Relaxed structures from a DFT study of an ordered alloy with Al on 1 of 16 Cu sites in Cu (Fm-3m); neutral Cu15Al cell of symmetry Im-3m, in tension along [110]

They can include metastable forms, forms that only their symmetry keeps from distorting, and reference structures, such as a clean host or a free molecule. Many lattices were held, and may come from another functional.

The crystal with its guest (Cu15Al), relaxed in r2SCAN with the lattice free:
{"group": "Im-3m", "cell": {"a": 7.18}, "sites": [["Al", "2a", 0, 0, 0], ["Cu", "6b", 0, 0, 0.5], ["Cu", "24h", 0, 0.2508, 0.2508]]}

The crystal with its guest (Cu15Al), relaxed in r2SCAN with its tensile strain held at 1% and its other strains free:
{"group": "Fmmm", "cell": {"a": 7.119, "b": 10.172, "c": 10.255}, "sites": [["Al", "4a", 0, 0, 0], ["Cu", "4b", 0, 0, 0.5], ["Cu", "8c", 0, 0.25, 0.25], ["Cu", "8h", 0, 0.2494, 0.5], ["Cu", "8i", 0, 0, 0.2506], ["Cu", "32p", 0.2491, 0.1254, 0.3746]]}

The crystal with its guest (Cu15Al), relaxed in r2SCAN with its tensile strain held at 2.5% and its other strains free:
{"group": "Fmmm", "cell": {"a": 7.021, "b": 10.203, "c": 10.408}, "sites": [["Al", "4a", 0, 0, 0], ["Cu", "4b", 0, 0, 0.5], ["Cu", "8c", 0, 0.25, 0.25], ["Cu", "8h", 0, 0.2497, 0.5], ["Cu", "8i", 0, 0, 0.2502], ["Cu", "32p", 0.2488, 0.1254, 0.3745]]}

The crystal with its guest (Cu15Al), relaxed in r2SCAN with its tensile strain held at 5% and its other strains free:
{"group": "Fmmm", "cell": {"a": 6.847, "b": 10.265, "c": 10.661}, "sites": [["Al", "4a", 0, 0, 0], ["Cu", "4b", 0, 0, 0.5], ["Cu", "8c", 0, 0.25, 0.25], ["Cu", "8h", 0, 0.2497, 0], ["Cu", "8i", 0, 0, 0.2494], ["Cu", "32p", 0.2482, 0.1255, 0.3744]]}

The crystal with its guest (Cu15Al), relaxed in r2SCAN with its tensile strain held at 10% and its other strains free:
{"group": "Fmmm", "cell": {"a": 6.381, "b": 10.515, "c": 11.169}, "sites": [["Al", "4a", 0, 0, 0], ["Cu", "4b", 0, 0, 0.5], ["Cu", "8c", 0, 0.25, 0.25], ["Cu", "8h", 0, 0.2482, 0], ["Cu", "8i", 0, 0, 0.2477], ["Cu", "32p", 0.2464, 0.1256, 0.3742]]}

The crystal with its guest (Cu15Al), relaxed in r2SCAN with its tensile strain held at 6.25% and its other strains free:
{"group": "Fmmm", "cell": {"a": 6.746, "b": 10.308, "c": 10.788}, "sites": [["Al", "4a", 0, 0, 0], ["Cu", "4b", 0, 0, 0.5], ["Cu", "8c", 0, 0.25, 0.25], ["Cu", "8h", 0, 0.2494, 0], ["Cu", "8i", 0, 0, 0.249], ["Cu", "32p", 0.2478, 0.1255, 0.3743]]}

The crystal with its guest (Cu15Al), relaxed in r2SCAN with its tensile strain held at 8.75% and its other strains free:
{"group": "Fmmm", "cell": {"a": 6.525, "b": 10.419, "c": 11.042}, "sites": [["Al", "4a", 0, 0, 0], ["Cu", "4b", 0, 0, 0.5], ["Cu", "8c", 0, 0.25, 0.25], ["Cu", "8h", 0, 0.2487, 0], ["Cu", "8i", 0, 0, 0.2482], ["Cu", "32p", 0.2471, 0.1256, 0.3742]]}

The crystal with its guest (Cu15Al), relaxed in r2SCAN with its tensile strain held at 8.12% and its other strains free:
{"group": "Fmmm", "cell": {"a": 6.584, "b": 10.386, "c": 10.978}, "sites": [["Al", "4a", 0, 0, 0], ["Cu", "4b", 0, 0, 0.5], ["Cu", "8c", 0, 0.25, 0.25], ["Cu", "8h", 0, 0.2489, 0], ["Cu", "8i", 0, 0, 0.2484], ["Cu", "32p", 0.2472, 0.1255, 0.3742]]}

The crystal with its guest (Cu15Al), relaxed in r2SCAN with its tensile strain held at 6.94% and its other strains free:
{"group": "Fmmm", "cell": {"a": 6.688, "b": 10.336, "c": 10.858}, "sites": [["Al", "4a", 0, 0, 0], ["Cu", "4b", 0, 0, 0.5], ["Cu", "8c", 0, 0.25, 0.25], ["Cu", "8h", 0, 0.2492, 0], ["Cu", "8i", 0, 0, 0.2488], ["Cu", "32p", 0.2476, 0.1255, 0.3743]]}

The crystal with its guest (Cu15Al), relaxed in r2SCAN with its tensile strain held at 7.5% and its other strains free:
{"group": "Fmmm", "cell": {"a": 6.639, "b": 10.36, "c": 10.915}, "sites": [["Al", "4a", 0, 0, 0], ["Cu", "4b", 0, 0, 0.5], ["Cu", "8c", 0, 0.25, 0.25], ["Cu", "8h", 0, 0.2491, 0], ["Cu", "8i", 0, 0, 0.2486], ["Cu", "32p", 0.2475, 0.1255, 0.3743]]}

The crystal with its guest (Cu15Al), relaxed in PBEsol with the lattice free:
{"group": "Im-3m", "cell": {"a": 7.161}, "sites": [["Al", "2a", 0, 0, 0], ["Cu", "6b", 0, 0, 0.5], ["Cu", "24h", 0, 0.2509, 0.2509]]}

The crystal with its guest (Cu15Al), relaxed in PBEsol with its tensile strain held at 1% and its other strains free:
{"group": "Fmmm", "cell": {"a": 7.103, "b": 10.141, "c": 10.229}, "sites": [["Al", "4a", 0, 0, 0], ["Cu", "4b", 0, 0, 0.5], ["Cu", "8c", 0, 0.25, 0.25], ["Cu", "8h", 0, 0.2492, 0.5], ["Cu", "8i", 0, 0, 0.2508], ["Cu", "32p", 0.249, 0.1255, 0.3745]]}

The crystal with its guest (Cu15Al), relaxed in PBEsol with its tensile strain held at 2.5% and its other strains free:
{"group": "Fmmm", "cell": {"a": 7.012, "b": 10.17, "c": 10.381}, "sites": [["Al", "4a", 0, 0, 0], ["Cu", "4b", 0, 0, 0.5], ["Cu", "8c", 0, 0.25, 0.25], ["Cu", "8h", 0, 0.2495, 0.5], ["Cu", "8i", 0, 0, 0.2505], ["Cu", "32p", 0.2487, 0.1255, 0.3744]]}

The crystal with its guest (Cu15Al), relaxed in PBEsol with its tensile strain held at 5% and its other strains free:
{"group": "Fmmm", "cell": {"a": 6.838, "b": 10.222, "c": 10.634}, "sites": [["Al", "4a", 0, 0, 0], ["Cu", "4b", 0, 0, 0.5], ["Cu", "8c", 0, 0.25, 0.25], ["Cu", "8h", 0, 0.2499, 0], ["Cu", "8i", 0, 0, 0.2498], ["Cu", "32p", 0.2482, 0.1255, 0.3743]]}

The crystal with its guest (Cu15Al), relaxed in PBEsol with its tensile strain held at 10% and its other strains free:
{"group": "Fmmm", "cell": {"a": 6.412, "b": 10.422, "c": 11.141}, "sites": [["Al", "4b", 0, 0, 0.5], ["Cu", "4a", 0, 0, 0], ["Cu", "8c", 0, 0.25, 0.25], ["Cu", "8h", 0, 0.2486, 0.5], ["Cu", "8i", 0, 0, 0.2519], ["Cu", "32p", 0.2466, 0.1257, 0.1259]]}

The crystal with its guest (Cu15Al), relaxed in PBEsol with its tensile strain held at 6.25% and its other strains free:
{"group": "Fmmm", "cell": {"a": 6.744, "b": 10.258, "c": 10.761}, "sites": [["Al", "4a", 0, 0, 0], ["Cu", "4b", 0, 0, 0.5], ["Cu", "8c", 0, 0.25, 0.25], ["Cu", "8h", 0, 0.2496, 0], ["Cu", "8i", 0, 0, 0.2494], ["Cu", "32p", 0.2479, 0.1256, 0.3742]]}

The crystal with its guest (Cu15Al), relaxed in PBEsol with its tensile strain held at 8.75% and its other strains free:
{"group": "Fmmm", "cell": {"a": 6.533, "b": 10.357, "c": 11.014}, "sites": [["Al", "4a", 0, 0, 0], ["Cu", "4b", 0, 0, 0.5], ["Cu", "8c", 0, 0.25, 0.25], ["Cu", "8h", 0, 0.249, 0], ["Cu", "8i", 0, 0, 0.2485], ["Cu", "32p", 0.247, 0.1256, 0.3741]]}

The crystal with its guest (Cu15Al), relaxed in PBEsol with its tensile strain held at 8.12% and its other strains free:
{"group": "Fmmm", "cell": {"a": 6.593, "b": 10.325, "c": 10.95}, "sites": [["Al", "4a", 0, 0, 0], ["Cu", "4b", 0, 0, 0.5], ["Cu", "8c", 0, 0.25, 0.25], ["Cu", "8h", 0, 0.2492, 0], ["Cu", "8i", 0, 0, 0.2487], ["Cu", "32p", 0.2473, 0.1256, 0.3741]]}

The crystal with its guest (Cu15Al), relaxed in PBEsol with its tensile strain held at 6.9% and its other strains free:
{"group": "Fmmm", "cell": {"a": 6.696, "b": 10.28, "c": 10.827}, "sites": [["Al", "4a", 0, 0, 0], ["Cu", "4b", 0, 0, 0.5], ["Cu", "8c", 0, 0.25, 0.25], ["Cu", "8h", 0, 0.2495, 0], ["Cu", "8i", 0, 0, 0.2491], ["Cu", "32p", 0.2477, 0.1256, 0.3742]]}

The crystal with its guest (Cu15Al), relaxed in PBEsol with its tensile strain held at 7.5% and its other strains free:
{"group": "Fmmm", "cell": {"a": 6.645, "b": 10.302, "c": 10.887}, "sites": [["Al", "4a", 0, 0, 0], ["Cu", "4b", 0, 0, 0.5], ["Cu", "8c", 0, 0.25, 0.25], ["Cu", "8h", 0, 0.2493, 0], ["Cu", "8i", 0, 0, 0.2489], ["Cu", "32p", 0.2475, 0.1256, 0.3742]]}

The crystal with its guest (Cu15Al), relaxed in RPBE with the lattice free:
{"group": "Im-3m", "cell": {"a": 7.373}, "sites": [["Al", "2a", 0, 0, 0], ["Cu", "6b", 0, 0, 0.5], ["Cu", "24h", 0, 0.2504, 0.2504]]}

The crystal with its guest (Cu15Al), relaxed in RPBE with its tensile strain held at 1% and its other strains free:
{"group": "Fmmm", "cell": {"a": 7.314, "b": 10.44, "c": 10.532}, "sites": [["Al", "4a", 0, 0, 0], ["Cu", "4b", 0, 0, 0.5], ["Cu", "8c", 0, 0.25, 0.25], ["Cu", "8h", 0, 0.2498, 0.5], ["Cu", "8i", 0, 0, 0.2503], ["Cu", "32p", 0.2495, 0.1252, 0.3748]]}

The crystal with its guest (Cu15Al), relaxed in RPBE with its tensile strain held at 2.5% and its other strains free:
{"group": "Fmmm", "cell": {"a": 7.22, "b": 10.466, "c": 10.688}, "sites": [["Al", "4a", 0, 0, 0], ["Cu", "4b", 0, 0, 0.5], ["Cu", "8c", 0, 0.25, 0.25], ["Cu", "8h", 0, 0.2499, 0], ["Cu", "8i", 0, 0, 0.25], ["Cu", "32p", 0.2493, 0.1252, 0.3748]]}

The crystal with its guest (Cu15Al), relaxed in RPBE with its tensile strain held at 5% and its other strains free:
{"group": "Fmmm", "cell": {"a": 7.055, "b": 10.516, "c": 10.949}, "sites": [["Al", "4a", 0, 0, 0], ["Cu", "4b", 0, 0, 0.5], ["Cu", "8c", 0, 0.25, 0.25], ["Cu", "8h", 0, 0.2494, 0], ["Cu", "8i", 0, 0, 0.2494], ["Cu", "32p", 0.2488, 0.1252, 0.3747]]}

The crystal with its guest (Cu15Al), relaxed in RPBE with its tensile strain held at 10% and its other strains free:
{"group": "Fmmm", "cell": {"a": 6.625, "b": 10.706, "c": 11.47}, "sites": [["Al", "4a", 0, 0, 0], ["Cu", "4b", 0, 0, 0.5], ["Cu", "8c", 0, 0.25, 0.25], ["Cu", "8h", 0, 0.2482, 0], ["Cu", "8i", 0, 0, 0.2481], ["Cu", "32p", 0.2474, 0.1253, 0.3745]]}

The crystal with its guest (Cu15Al), relaxed in RPBE with its tensile strain held at 6.25% and its other strains free:
{"group": "Fmmm", "cell": {"a": 6.962, "b": 10.549, "c": 11.079}, "sites": [["Al", "4a", 0, 0, 0], ["Cu", "4b", 0, 0, 0.5], ["Cu", "8c", 0, 0.25, 0.25], ["Cu", "8h", 0, 0.2492, 0], ["Cu", "8i", 0, 0, 0.2491], ["Cu", "32p", 0.2485, 0.1252, 0.3746]]}

The crystal with its guest (Cu15Al), relaxed in RPBE with its tensile strain held at 8.75% and its other strains free:
{"group": "Fmmm", "cell": {"a": 6.753, "b": 10.639, "c": 11.34}, "sites": [["Al", "4a", 0, 0, 0], ["Cu", "4b", 0, 0, 0.5], ["Cu", "8c", 0, 0.25, 0.25], ["Cu", "8h", 0, 0.2485, 0], ["Cu", "8i", 0, 0, 0.2484], ["Cu", "32p", 0.2477, 0.1253, 0.3746]]}

The crystal with its guest (Cu15Al), relaxed in RPBE with its tensile strain held at 8.12% and its other strains free:
{"group": "Fmmm", "cell": {"a": 6.81, "b": 10.611, "c": 11.274}, "sites": [["Al", "4a", 0, 0, 0], ["Cu", "4b", 0, 0, 0.5], ["Cu", "8c", 0, 0.25, 0.25], ["Cu", "8h", 0, 0.2487, 0], ["Cu", "8i", 0, 0, 0.2486], ["Cu", "32p", 0.248, 0.1253, 0.3746]]}

The crystal with its guest (Cu15Al), relaxed in RPBE with its tensile strain held at 7.5% and its other strains free:
{"group": "Fmmm", "cell": {"a": 6.863, "b": 10.59, "c": 11.209}, "sites": [["Al", "4a", 0, 0, 0], ["Cu", "4b", 0, 0, 0.5], ["Cu", "8c", 0, 0.25, 0.25], ["Cu", "8h", 0, 0.2488, 0], ["Cu", "8i", 0, 0, 0.2487], ["Cu", "32p", 0.2481, 0.1253, 0.3746]]}
